Simulation summary

## LaPd3P in Aea2
r2SCAN meta-GGA results
volume: 18.8 Å³ per atom

## Ca3BiMn4O12 in Pm
r2SCAN+U results
elastic constant (C46): 1.9 GPa

## CaY2GeC in P4/mmm
r2SCAN meta-GGA results
states at the Fermi level per eV per atom of its element (Ca 3d): 0.036
states at the Fermi level per eV per atom of its element (Y 4d): 0.10
states at the Fermi level per eV per atom of its element (Ge 4s): 0.003
states at the Fermi level per eV per atom of its element (Ge 4p): 0.032
states at the Fermi level per eV per atom of its element (C 2p): 0.071

## Cs$_2$PdBr$_2$F$_4$ in I4/mmm
r2SCAN+rVV10 results
electron effective mass: 0.26 electron masses

## SrCaCe2As4 in P2/m
r2SCAN+rVV10 results
mean Bader charge (Sr): 1.41 e
mean Bader charge (Ca): 1.45 e
mean Bader charge (Ce): 1.66 e
mean Bader charge (As): -1.55 e

## CrGePO in P4/nmm
r2SCAN meta-GGA results
states at the Fermi level per eV per atom of its element (Cr 3d): 0.15
states at the Fermi level per eV per atom of its element (Ge 4s): 0.078
states at the Fermi level per eV per atom of its element (Ge 4p): 0.20
states at the Fermi level per eV per atom of its element (P 3p): 0.12
states at the Fermi level per eV per atom of its element (O 2p): 0.024

## Cu$_2$Cr$_2$O$_7$ (copper(I) dichromate) in Fdd2
r2SCAN+U results
mean Bader basin volume (Cu): 10.3 Å³
mean Bader basin volume (Cr): 7.5 Å³
mean Bader basin volume (O): 14.2 Å³

## SrTeS2 in C2/c
r2SCAN+rVV10 results
electron mass (at 4° from a): 0.21 m_e
electron mass (along b): 0.25 m_e
electron mass (at 4° from the normal to the ab plane): 2.6 m_e